First-principles data

Cl diffusion within the Σ5 symmetric tilt grain boundary with (210) boundary plane and [001] tilt axis in fcc Ir / DFT (r2SCAN) (remark: this method missed its lab check) / energy barrier for migration along [001] of the pair formed by Cl on an Ir site and an Ir vacancy 2.11 eV / energy barrier for migration along [1-20] of the pair formed by Cl on an Ir site and an Ir vacancy 2.63 eV / diffusion barrier of the Cl interstitial or interstitialcy along [001] 0.88 eV / diffusion barrier of the Cl interstitial or interstitialcy along [1-20] 1.44 eV
MgAl2O4 spinel in Fd-3m, interstitial P, in the growth that favours it most, with chemical potentials relative to the elements of 0 eV for P / r2SCAN with HSE06 band edges (remark: a lower state may be missing; an unsure finite-size correction; not checked against measurements) / formation energy E_f of the defect with charge +3 for a Fermi level at the top of the valence band -3.67 eV
SiH4(a) → SiH3(a) + H(a) on Si-terminated TaSi2(10-12) predosed to a coverage of 17.7 Ta atoms/nm², surface cell area 1.53 nm² / harmonic transition-state theory on RPBE//rev-vdW-DF2 (remark: an adsorbed state may be short-lived; it may split as it lands; the layer has a lower arrangement that the search missed) / lg(k_fwd/s⁻¹) at 200 °C 12.4 / lg(k_fwd/s⁻¹) at 300 °C 12.5 / lg(k_fwd/s⁻¹) at 400 °C 12.6
amorphous multicomponent oxide with In, Ga and Zn cations in a mole ratio of 1:3:2, O atom (bonded to 2 Ga and 1 Zn at 1.85 to 2.19 Å), sample 8, generated by quenching, no defect introduced / r2SCAN with semicore states (remark: such values missed their lab check; a learned potential made the glass) / electric quadrupole coupling constant C_Q of the O-17 nucleus -3.32 MHz
hexagonal La2O3 in P-3m1, interstitial Mn / DFT (r2SCAN) / nearest-neighbor Mn-O distance (charge state +5) 1.93 Å / nearest-neighbor Mn-O distance (charge state +4) 1.79 Å / nearest-neighbor Mn-O distance (charge state +3) 1.93 Å / nearest-neighbor Mn-O distance (charge state +2) 2.00 Å / nearest-neighbor Mn-O distance (charge state +1) 1.95 Å / nearest-neighbor Mn-O distance (charge state -1) 1.82 Å
perovskite-phase BaTiO3 with 1 magnesium and 2 niobium co-substituted for titanium in every 8 formula units, lowest in energy of the arrangements tried, relaxed to σ_ij = 0, Cm space group / DFT-PBEsol (remark: not checked against measurements) / lowest zone-center optical phonon frequency of the 40-atom cell without LO-TO splitting 89 cm⁻¹ / frequency of the hardest optical Γ mode in the 40-atom cell with no LO-TO correction 788 cm⁻¹
gas-phase ligand exchange TaCp(CO)4 + AlCl3 → TaCl(CO)4 + AlCpCl2 / ωB97M-V//ωB97X-D3(BJ) / Eckart tunneling correction factor for the highest transition state at 100 °C 1 / Eckart tunneling correction factor for the highest transition state at 200 °C 1 / Eckart tunneling correction factor for the highest transition state at 300 °C 1 / Eckart tunneling correction factor for the highest transition state at 400 °C 1
Zr(NMe2)4 adsorbed on hydroxylated β-Ga2O3(010), with 5.8 terminal OH and 5.8 bridging OH per nm², coverage 0.73 per nm², intact / r2SCAN+rVV10 (remark: at best metastable, as a reacted form is lower in r2SCAN+rVV10) / net QTAIM charge of the adsorbate 0.16 e / adsorption-induced vacuum level shift -0.50 eV